Computed values

With r2SCAN+rVV10, we obtain for the SiH$_3$(NiPr$_2$) adsorption complex on OH-covered amorphous SiO$_2$, with 4.1 OH groups/nm² (coverage 0.69 per nm², intact) (remark: one small patch, and a learned potential made the glass; the surface is metastable, as it has a lower form; at best metastable, as a reacted form is lower in r2SCAN+rVV10) an O-H(surf)···N hydrogen bond length (shortest, H···N) of 1.70 angstrom, a largest change in silicon-nitrogen bond length on adsorption of 0.047 angstrom, a largest change in carbon-nitrogen bond length on adsorption of 0.029 angstrom and a largest change in silicon-hydrogen bond length on adsorption of -0.016 angstrom.